reaction [Pd(OH)(H2O)3]⁺(aq) ⇌ [Pd(OH)2(H2O)2](aq) + H⁺(aq)
functional: ωB97M-V/SMD//B3LYP-D4 with 12 explicit outer waters plus a DLPNO-CCSD(T) correction found without them
remark: the same calculation in ωB97M-V/SMD missed its lab check; the method's mean absolute error on like measurements is 1.9 log units
pKa value at 25 °C: 4.9